Simulation summary

compound  space group  case  theory  remark  formation energy [eV per atom]  experiment
LiTaO3  R-3, no. 148  R3 order with 57% unlike pairs  PBEsol  doubtful: it includes the strain energy of another functional's geometry  -2.6  LiTaO3 (hexagonal, R3c): formation enthalpy = -1419.2 kJ/mol (298 K)
FePdB2  Pmc21, no. 26  -  PBEsol  -  -0.2  -
Fe2CoNi  I4/mmm, no. 139  -  PBE  -  0.0  -
Ta2Ru3Co3  Pmmm, no. 47  -  PBE  -  -0.2  -
ScAgCl4  P2/m, no. 10  -  PET-OMat-S+D3(BJ) (machine-learned potential)  -  -1.8  -
Al7As3Sb4  Cm, no. 8  -  LDA  doubtful: it includes the strain energy of another functional's geometry  -0.3  -
η2-AlCu  -  -  r2SCAN  -  -0.2  formation enthalpy = -9.8 kcal/mol (298 K)
Pt2GePb  Pmn21, no. 31  -  PET-OMat-S (machine-learned potential)  -  -0.3  -
MgPtZn  Imma  -  PBEsol  -  -0.6  -
Mn6TaPtN2  P4/mmm, no. 123  -  PBE  doubtful  -0.3  -
zinc-blende HgSe  F-43m  -  MS2  doubtful: it includes the strain energy of another functional's geometry  -0.2  formation enthalpy = -10.4 kcal/mol (298 K)
cubic HfO2  Fm-3m, no. 225  -  MS2  doubtful: it includes the strain energy of another functional's geometry  -3.6  HfO2 (phase not stated): formation enthalpy = -1145.5 kJ/mol, or -3.9574 eV/atom